compound, symmetry, system, theory, result
tetragonal BaRuGe, P4/nmm, -, r2SCAN+rVV10, average interband ε₂ between 800 and 2500 nm 25
monoclinic CuGe13Si17P, Pm, -, r2SCAN, Cu 3d partial density of states at the Fermi level per eV per Cu atom 0.18; Ge 4s partial density of states at the Fermi level per eV per Ge atom 0.009; Ge 4p partial density of states at the Fermi level per eV per Ge atom 0.025; Si 3p partial density of states at the Fermi level per eV per Si atom 0.057; P 3p partial density of states at the Fermi level per eV per P atom 0.22
NbNi2Rh6, C2/m, -, r2SCAN, V_zz(Nb) -1.80 ×10²¹ V/m²; asymmetry parameter of the electric field gradient at Nb 0.37; absolute value of eQV_zz/h at the niobium nucleus 13.9 MHz; highest NQR transition frequency for Nb 2.29 MHz; V_zz(Ni) 0.92 ×10²¹ V/m²; asymmetry parameter of the electric field gradient at Ni 0.62
tetragonal Sc2CoAl8, P4/mmm, -, r2SCAN, K_0 103 GPa
rhombohedral Ra2MnB6O12, R-3, -, HSE06, calculated band gap 4.88 eV
tetragonal Ca2IrCdN, P4/mmm, -, r2SCAN, calculated E_gap with SO coupling 0.00 eV
hexagonal Ti3Ir2Zn3, P-62m, recoil-free γ-ray resonance absorption by iridium-193, r2SCAN, Ir Mössbauer isomer shift with respect to iridium metal 2.14 mm/s
orthorhombic Bi3InTe6, Cmc21, -, r2SCAN+rVV10, 6s orbital population per Bi atom (occupied states) 2.0; centre of gravity of the occupied Bi 6s states with respect to the top of the valence band -10.78 eV; 6p orbital population per Bi atom (occupied states) 2.5; 5s orbital population per In atom (occupied states) 1.1; centre of gravity of the occupied In 5s states with respect to the top of the valence band -6.05 eV; 5p orbital population per In atom (occupied states) 1.8